r²SCAN run on tetragonal Sc4SiSe3 in #139 finished: K0 = 85 GPa